At the DFT-r2SCAN level, Al2BiSe4 (P4/nnc) shows a formation energy per atom of -0.87 eV/atom.

According to r2SCAN+rVV10, InGa2AlO6 (P-1) has a formation energy per atom of -2.37 eV/atom.

According to DFT-HSE06, LaP7 (P21/c) has a formation energy per atom of -0.53 eV/atom.

At the r2SCAN+rVV10 level, Ag2BeGeSe4 (I-42m) shows a formation energy per atom of -0.34 eV/atom.

At the DFT-r2SCAN level, Ag2MgS4Si (Pc) shows a formation energy per atom of -0.79 eV/atom.

According to r2SCAN+U, BaCa2O8V2 (P-3) has a formation energy per atom of -2.95 eV/atom.

At the r2SCAN+rVV10 level, CaPdCu (Pnma) shows a formation energy per atom of -0.39 eV/atom.

At the r2SCAN+rVV10 level, matlockite-type BaIF (P4/nmm) shows a formation energy per atom of -3.24 eV/atom.

According to DFT-r2SCAN, B2MnMo (Pmmn) (nonmagnetic calculation) has a formation energy per atom of -0.33 eV/atom.

According to HSE06+D3, BeN4Si2Zn (Pc) has a formation energy per atom of -1.16 eV/atom.

According to HSEsol, strontium hexafluorosilicate (R-3) has a formation energy per atom of -3.72 eV/atom.

At the r2SCAN+U level, SrBi3Fe3TiO12 (R3) shows a formation energy per atom of -2.00 eV/atom.

At the r2SCANh level, Ba15MgO48Ti4Zr12 (Cm) shows a formation energy per atom of -3.53 eV/atom.

At the DFT-r2SCAN level, ScTi2N3 (C2/m) shows a formation energy per atom of -2.02 eV/atom.

According to DFT-r2SCAN, CGe3Nd5 (P63/mcm) has a formation energy per atom of -0.73 eV/atom.

At the r2SCAN+rVV10 level, Y4ZnTe3 (Cmcm) shows a formation energy per atom of -1.27 eV/atom.

At the rev-vdW-DF2 level, VSe2 (P63/mmc) shows a formation energy per atom of -0.72 eV/atom.

At the r2SCAN+rVV10 level, CLuRh3 (Pm-3m) shows a formation energy per atom of -0.59 eV/atom.

At the DFT-r2SCAN level, As7Ge4InRb2 (Cm) shows a formation energy per atom of -0.17 eV/atom.

At the DFT-r2SCAN level, IrO9P3 (P-1) shows a formation energy per atom of -1.94 eV/atom.

At the r2SCAN+U+rVV10 level, O3TiV (R3c) shows a formation energy per atom of -2.90 eV/atom.

According to DFT-r2SCAN, AlGe3Sr2 (Pnma) has a formation energy per atom of -0.58 eV/atom.

At the DFT-HSE06 level, In8P7S8SbZn8 (P1) shows a formation energy per atom of -0.56 eV/atom.

According to DFT-r2SCAN, barium pyroborate (P21/c) has a formation energy per atom of -2.97 eV/atom.